Computed values

1. Sr2Cu3Ga4Ge in P-4m2, Si substituting for Ga (site 1 of 3), 12.5% Si: HISS density of electronic states g(E) within roughly 0.4 eV on either side of the Fermi level 0.307 states/eV per atom
2. Nb2VPd9 in P4/mmm: r2SCAN (remark: doubtful: the average over energy may be far from the value at the Fermi level itself, and can even change the other way) density of electronic states g(E) within roughly 0.4 eV on either side of the Fermi level 0.647 states/eV per atom, spin polarization near the Fermi level 32.96 %
3. cadmium sulfide (CdS) in P6_3mc, neutral Cd vacancy (site 1 of 2), 32-atom supercell: r2SCAN net magnetic moment of the simulation cell (spin only) 1.994 μB, maximum spin magnetic moment on a single atom 0.300 μB
4. Al2PSb in Pmn21: PET-OMAD-S (machine-learned potential) θD^el 344.3 K